Computed values

Neutral antisite Al on the La sublattice (Al<sub>La</sub>) in intermetallic LaIrAl (Pnma, No. 62) (24-atom cell, from the pure elements) was studied in r²SCAN+SOC (remark: doubtful: it includes the strain energy of another functional's geometry), where its formation energy equals 1.24 eV.
Within DFT-r2SCAN, a (10-10) slab of intermetallic TiNbNi<sub>2</sub>Zn<sub>2</sub> (about 15 Å thick) is found to have a density of states within about 0.2 eV of the Fermi level of 0.683 states/eV per atom.
Ga replacing Cd (Ga<sub>Cd</sub>) (next to 4 Te) in Cd<sub>2</sub>Zn<sub>3</sub>S<sub>2</sub>Te<sub>3</sub> (Cm, No. 8) (1 in 6) was studied in DFT-HSE06, where its calculated widest gap near the Fermi level equals 0.867 eV and its calculated gap between filled and empty levels equals 0.000 eV.
Within DFT-r2SCAN, the neutral Rb vacancy (V<sub>Rb</sub>) in rubidium sodium manganese hydride (Rb<sub>2</sub>NaMnH<sub>6</sub>) (P-3m1, No. 164) (60-atom cell) is found to have a calculated widest gap near the Fermi level of 1.464 eV and a calculated gap between filled and empty levels of 0.000 eV.
Rb2ReFCl5 (I4mm) was studied in DFT-r2SCAN, where its calculated widest gap near the Fermi level equals 1.640 eV and its calculated gap between filled and empty levels equals 1.640 eV.
V<sub>4</sub>ZnGeC<sub>2</sub> (P-6m2, No. 187) was studied in DFT (LDA), where its density of states within about 0.4 eV of the Fermi level equals 0.657 states/eV per atom.
Within PET-MAD-S 1.6 (machine-learned potential), a neutral native C interstitial (C<sub>i</sub>) in niobium tungsten carbide (Nb<sub>5</sub>WC<sub>3</sub>) (P3m1, No. 156) (36-atom cell, from the pure elements) is found to have a formation energy of -1.04 eV.
Bi<sub>2</sub>OS<sub>2</sub> (C2/m, No. 12) was studied in r²SCAN+D3(BJ), where its mean electron effective mass equals 0.28 electron masses.
the intermetallic Zr<sub>4</sub>FeAg(101) surface (P4/mcc, No. 124) (8.4 Å film) was studied in DFT-HSE06, where its work function equals 3.41 eV.
Zn replacing In (Zn<sub>In</sub>) (site 4 of 7) in In<sub>7</sub>P<sub>2</sub>Sb<sub>5</sub> (Cm, No. 8) (1 in 21) was studied in DFT-HSE06, where its calculated gap between filled and empty levels equals 0.000 eV.
A (100) film of WCo3 (about 8 Å thick ({0001} on the underlying hexagonal axes)) was studied in DFT-PBEsol, where its work function equals 5.17 eV.
the TiSiO<sub>4</sub>(100) surface (P-42<sub>1</sub>m, No. 113) (4.4 Å film) was studied in DFT-HSE06, where its ionization potential equals 9.19 eV.
the intermetallic Ni<sub>2</sub>CuAl<sub>4</sub>(11-20) surface (R3m, No. 160) (5.5 Å film) was studied in r²SCAN+rVV10, where its work function equals 4.47 eV.
A neutral Se vacancy in Cd5Se4Te (I-4) (30-atom cell, from the pure elements) was studied in DFT (LDA) (remark: doubtful: it includes the strain energy of another functional's geometry), where its formation energy equals 3.09 eV.
the SrSbAsO<sub>6</sub>(11-20) surface (P312, No. 149) (7.7 Å film) was studied in DFT-r2SCAN, where its surface energy equals 1.15 J/m².
Zn replacing Cu (Zn<sub>Cu</sub>) in L10 AuCu (1 in 16) was studied in optB88-vdW (remark: doubtful: it includes the strain energy of another functional's geometry), where its substitution energy equals -0.33 eV.
Within SCAN, Au replacing Ni (Au<sub>Ni</sub>) (6-fold site) in intermetallic ZrNiAl (P-62m, No. 189) (11.1% Au) is found to have a density of states within about 0.4 eV of the Fermi level of 0.509 states/eV per atom.
intermetallic V<sub>2</sub>AlFe<sub>5</sub> (C222, No. 21) was studied in DFT-PBEsol (remark: doubtful), where its formation energy equals -0.14 eV per atom.
Cl replacing Se (Cl<sub>Se</sub>) (site 2 of 2) in indium selenide (In<sub>5</sub>Se<sub>6</sub>) (C2/m, No. 12) (5.56% Cl) was studied in HISS, where its density of states within about 0.4 eV of the Fermi level equals 0.154 states/eV per atom.
cesium manganese iodide (Cs<sub>2</sub>MnI<sub>6</sub>) (Fm-3m, No. 225) was studied in DFT-PBEsol, where its shear modulus (Hill average) equals 3.79 GPa, its Young's modulus (Hill average) equals 10.29 GPa, its elastic constant C11 equals 13.49 GPa, its elastic constant C12 equals 11.33 GPa, its elastic constant C44 equals 8.16 GPa and its largest spin moment on one atom equals 3.236 μB.
PrNiON (Pmmm, No. 47) was studied in DFT-PBEsol, where its density equals 8.233 g/cm³, its mean distance to the nearest neighbour equals 2.042 Å, its mean distance from O to its 2 nearest neighbours equals 1.913 Å and its mean distance from N to its 2 nearest neighbours equals 1.889 Å.
Sb<sub>2</sub>SSe<sub>2</sub> (R3m, No. 160) was studied in r²SCAN+D3(BJ), where its volume equals 26.1 Å³ per atom.
Within rVV10, Fe substituting for Ga (site 1 of 4) in In4Ga4SSe7 (Cm) (1 in 8) (remark: doubtful: the moment doesn't fit the electron count, so bands are partly filled on this k-mesh) is found to have a calculated gap between filled and empty levels of 0.000 eV.
A neutral native Ir interstitial (Ir<sub>i</sub>) in barium scandium iridium oxide (BaScIrO<sub>6</sub>) (P312, No. 149) (27-atom cell) was studied in DFT-PBEsol, where its density of states within about 0.4 eV of the Fermi level equals 0.395 states/eV per atom, its spin polarisation near the Fermi level equals -2.61 %, its net spin moment of the cell equals 8.739 μB and its largest spin moment on one atom equals 1.265 μB.
magnesium zirconium oxide (Mg<sub>2</sub>ZrO<sub>4</sub>) (C2/m, No. 12) was studied in DFT-r2SCAN, where its hole mass (harmonic mean over directions) equals 0.992 m_e.
Tl substituting for In (site 2 of 2) in Mg12RhIn3 (P4/mmm) (1 in 6) was studied in DFT-HSE06, where its density of states within about 0.4 eV of the Fermi level equals 0.376 states/eV per atom.
Within PET-MAD-S 1.6 (machine-learned potential), La<sub>8</sub>Sb<sub>2</sub>SeS<sub>5</sub> (Fmmm, No. 69) is found to have a transverse speed of sound in a polycrystal of 2.464 km/s and an elastic Debye temperature of 268.5 K.
The neutral Ga vacancy (V<sub>Ga</sub>) in indium gallium selenide (In<sub>2</sub>GaSe<sub>3</sub>) (C2/m, No. 12) (36-atom cell, from the pure elements) was studied in PET-OMat-S+D3(BJ) (machine-learned potential), where its formation energy equals 2.79 eV.
Within PET-OMat-S (machine-learned potential), the neutral Al vacancy (V<sub>Al</sub>) (site 4 of 6) in intermetallic NiAgCu<sub>2</sub>Al<sub>6</sub> (Cm, No. 8) (30-atom cell, from the pure elements) is found to have a formation energy of 0.88 eV.
Within r²SCAN+rVV10, Pt substituting for Fe in ZrFeCo4 (F-43m) (1 in 4) is found to have a density of states within about 0.4 eV of the Fermi level of 0.945 states/eV per atom, a spin polarisation near the Fermi level of -58.06 %, a net spin moment of the cell of 32.66 μB and a largest spin moment on one atom of 3.138 μB.
The neutral Sb vacancy (V<sub>Sb</sub>) in InAl<sub>4</sub>P<sub>4</sub>Sb (R3m, No. 160) (40-atom cell) was studied in r²SCAN+D3(BJ)-ATM, where its net spin moment of the cell equals 1 μB and its largest spin moment on one atom equals 0.188 μB.
the intermetallic BaZnIn(010) surface (C2/m, No. 12) (5.0 Å film) was studied in DFT (LDA), where its density of states within about 0.2 eV of the Fermi level equals 0.750 states/eV per atom.